DFT results

At the RPBE level, interstitial O at the asymmetric 70° grain boundary (10 -6 -4 1)/(8 -6 -2 -9) in hcp Ru (site ranked 71 of 137 from the most stable by a learned potential, 0.99 solute atoms per nm²) (remark: not checked against measurements) shows a segregation energy from its most stable site in bulk Ru (negative if bound) of -0.99 eV.